Within HSE06, Ti$_5$Nb$_2$Au [I4/mmm, #139] is found to have an electronic DOS in a window of about ±0.4 eV centered on the Fermi energy of 0.994 states/eV per atom.
Within LDA, ordered PtSe$_{1.2}$Te$_{0.8}$ [P$\bar{3}$m1, #164] is found to have an electronic DOS in a window of about ±0.4 eV centered on the Fermi energy of 0.362 states/eV per atom.
Neutral Co$_{\mathrm{Ta}}$ in TaIrCoAl [P4mm, #99] (periodic cell with 32 atoms) was studied in TASK, where its electronic DOS in a window of about ±0.4 eV centered on the Fermi energy equals 0.524 states/eV per atom.
A neutral Mo-on-Rh antisite (next to 2 Mo and 10 Rh) in MoRh7 [Fm-3m] (32-atom cell) was studied in N12, where its electronic DOS in a window of about ±0.4 eV centered on the Fermi energy equals 1.160 states/eV per atom.
A neutral Cu-on-La antisite in LaCu2GeSi [I4mm] (25-atom cell) was studied in HSE06, where its electronic DOS in a window of about ±0.4 eV centered on the Fermi energy equals 0.266 states/eV per atom.
Neutral v$_{\mathrm{Al}}$ in V$_5$Al$_2$C$_3$ [R$\bar{3}$m, #166] (periodic cell with 40 atoms) was studied in r2SCAN, where its electronic DOS in a window of about ±0.4 eV centered on the Fermi energy equals 0.547 states/eV per atom.
Within SG4, Ta$_2$NbW$_{13}$ [Amm2, #38] is found to have an electronic DOS in a window of about ±0.4 eV centered on the Fermi energy of 0.409 states/eV per atom.
A neutral Ti-on-Ir antisite in TiIr2In [P4/mmm] (32-atom cell) was studied in PBEsol, where its electronic DOS in a window of about ±0.4 eV centered on the Fermi energy equals 0.553 states/eV per atom.
Neutral H$_{\mathrm{i}}$ in Zn$_7$Al [C2/m, #12] (periodic cell with 32 atoms) was studied in PBEsol (remark: doubtful), where its electronic DOS in a window of about ±0.4 eV centered on the Fermi energy equals 0.310 states/eV per atom.
Within LDA, a neutral N-on-C antisite in Hf2Zr2CN3 [R-3m] (32-atom cell) is found to have an electronic DOS in a window of about ±0.4 eV centered on the Fermi energy of 0.292 states/eV per atom.
Ag$_{\mathrm{Au}}$ (next to 6 Au and 4 Pt) in CaPt$_4$Au$_8$ [C2/m, #12] (site fraction 1/16) was studied in r2SCAN, where its electronic DOS in a window of about ±0.4 eV centered on the Fermi energy equals 0.431 states/eV per atom.
Within HISS, a neutral Pt vacancy (site 4 of 4) in Sc2Pt9Zn [P4/mmm] (24-atom cell) is found to have an electronic DOS in a window of about ±0.4 eV centered on the Fermi energy of 0.489 states/eV per atom.
Neutral C$_{\mathrm{i}}$ in LaScNi$_{10}$ [Pmmm, #47] (periodic cell with 24 atoms) was studied in r²SCAN+rVV10, where its electronic DOS in a window of about ±0.4 eV centered on the Fermi energy equals 0.867 states/eV per atom, its spin polarisation of the electronic states near the Fermi level equals -40.52 %, its M$_{tot}$ per cell equals 5.77 μ_B and its highest spin magnetic moment among all atomic sites equals 0.522 μ_B.
Within r2SCAN, P$_{\mathrm{As}}$ (site 3 of 4) in CoPdAs$_6$ [C2/m, #12] (site fraction 1/24) is found to have an electronic DOS in a window of about ±0.4 eV centered on the Fermi energy of 0.382 states/eV per atom.
Within PBEsol+D3(BJ), GaAl$_5$ [P$\bar{6}$m2, #187] is found to have an electronic DOS in a window of about ±0.4 eV centered on the Fermi energy of 0.381 states/eV per atom.
Si substituting for In in HfPdAgIn [F-43m] (1 in 8) was studied in r²SCAN+SOC, where its electronic DOS in a window of about ±0.4 eV centered on the Fermi energy equals 0.342 states/eV per atom.
Sr$_{\mathrm{Ba}}$ in Ba$_4$Sb$_3$ [I$\bar{4}$3d, #220] (site fraction 1/16) was studied in HSE06, where its electronic DOS in a window of about ±0.4 eV centered on the Fermi energy equals 0.835 states/eV per atom.
Fe$_{\mathrm{Pt}}$ in Pt$_2$Sn$_3$ [P6$_3$/mmc, #194] (8.33% Fe-doped) was studied in r2SCAN (remark: doubtful: differences from other cells or methods may come from unequal k-meshes, smearings or other settings), where its electronic DOS in a window of about ±0.4 eV centered on the Fermi energy equals 0.296 states/eV per atom.
Within r2SCAN, Hf$_2$TaIr [P4/mmm, #123] is found to have an electronic DOS in a window of about ±0.4 eV centered on the Fermi energy of 0.787 states/eV per atom.
Within AM05, neutral Ti$_{\mathrm{Hf}}$ in ordered Hf$_{0.5}$Ti$_{0.5}$Al$_2$ [F$\bar{4}$3m, #216] (periodic cell with 48 atoms) is found to have an electronic DOS in a window of about ±0.4 eV centered on the Fermi energy of 0.455 states/eV per atom.
Within LDA+SOC, W$_{\mathrm{V}}$ in hexagonal vanadium diboride (25% W-doped) is found to have an electronic DOS in a window of about ±0.4 eV centered on the Fermi energy of 0.436 states/eV per atom.
A neutral Co vacancy (next to 12 Co) in TiCo7 [Fm-3m] (32-atom cell) was studied in LDA, where its electronic DOS in a window of about ±0.4 eV centered on the Fermi energy equals 1.396 states/eV per atom, its spin polarisation of the electronic states near the Fermi level equals -39.91 %, its M$_{tot}$ per cell equals 33.63 μ_B and its highest spin magnetic moment among all atomic sites equals 1.509 μ_B.
Ca$_2$Pd$_3$AuGa$_4$ [C222, #21] was studied in HSE12s, where its electronic DOS in a window of about ±0.4 eV centered on the Fermi energy equals 0.422 states/eV per atom.
Within HSEsol, Co$_{\mathrm{Al}}$ in manganese aluminum (MnAl) [Pm$\bar{3}$m, #221] (site fraction 1/16) is found to have an electronic DOS in a window of about ±0.4 eV centered on the Fermi energy of 0.305 states/eV per atom, a spin polarisation of the electronic states near the Fermi level of -43.47 %, a M$_{tot}$ per cell of 59.38 μ_B and a highest spin magnetic moment among all atomic sites of 3.813 μ_B.
Within r²SCAN+SOC, Pb$_{\mathrm{Ti}}$ in beta-Ti$_3$Au [Pm$\bar{3}$n, #223] (site fraction 1/24) is found to have an electronic DOS in a window of about ±0.4 eV centered on the Fermi energy of 1.001 states/eV per atom.
Sr$_2$CoPtN [P4/mmm, #123] was studied in r2SCAN, where its electronic DOS in a window of about ±0.4 eV centered on the Fermi energy equals 0.429 states/eV per atom.
Au$_{\mathrm{Hf}}$ (4-fold site) in Hf$_3$Si$_2$ [P4/mbm, #127] (site fraction 1/24) was studied in r2SCAN, where its electronic DOS in a window of about ±0.4 eV centered on the Fermi energy equals 0.566 states/eV per atom.
Neutral Al$_{\mathrm{In}}$ in ordered In$_{0.5}$Ga$_{0.375}$Al$_{0.125}$Se [P$\bar{4}$2m, #111] (periodic cell with 32 atoms) was studied in HSE06, where its electronic DOS in a window of about ±0.4 eV centered on the Fermi energy equals 0.094 states/eV per atom.
Neutral V$_{\mathrm{Mg}}$ in Mg$_2$Au$_4$AgAl [R$\bar{3}$m, #166] (periodic cell with 32 atoms) was studied in HSE06, where its electronic DOS in a window of about ±0.4 eV centered on the Fermi energy equals 0.217 states/eV per atom.
La$_2$Au$_4$CuGa$_3$ [P$\bar{4}$m2, #115] was studied in WC, where its electronic DOS in a window of about ±0.4 eV centered on the Fermi energy equals 0.551 states/eV per atom.
Hg substituting for Zn in ScHfZnIn [P4mm] (1 in 8) was studied in r2SCAN, where its electronic DOS in a window of about ±0.4 eV centered on the Fermi energy equals 0.707 states/eV per atom.
Within WC, Li$_{\mathrm{Pd}}$ (site 3 of 6) in CoPd [P3m1, #156] (16.7% Li-doped) is found to have an electronic DOS in a window of about ±0.4 eV centered on the Fermi energy of 0.952 states/eV per atom, a spin polarisation of the electronic states near the Fermi level of -54.10 %, a M$_{tot}$ per cell of 11.58 μ_B and a highest spin magnetic moment among all atomic sites of 1.841 μ_B.